When Fm-3m Ca(111) on Im-3m Mo(111) is calculated with r2SCAN+rVV10, the work per unit area to separate the interface into two free surfaces is 2.27 J m⁻², the shortest nearest-neighbour distance across the interface is 2.84 Å and the work function difference (Ca minus Mo) is -0.793 eV. When hexagonal Ti2AlC(0001) grown on cubic GaAs(111)B is calculated with r2SCAN+rVV10 (remark: this method failed a lab check: work of separation), the work per unit area to separate the interface into two free surfaces is 3.76 J m⁻². When cubic BP(111)B grown on hexagonal AlN(0001)A is calculated with r2SCAN+rVV10, the work per unit area to separate the interface into two free surfaces is 4.79 J m⁻², the shortest nearest-neighbour distance across the interface is 1.68 Å and the interfacial dipole shift is 1.35 eV. We ran r2SCAN+rVV10 on cubic LiF(100) grown on rhombohedral BaTiO3(11-20) and found that its work per unit area to separate the interface into two free surfaces is 0.485 J m⁻², its shortest nearest-neighbour distance across the interface is 1.96 Å and its interfacial dipole shift is -0.145 eV.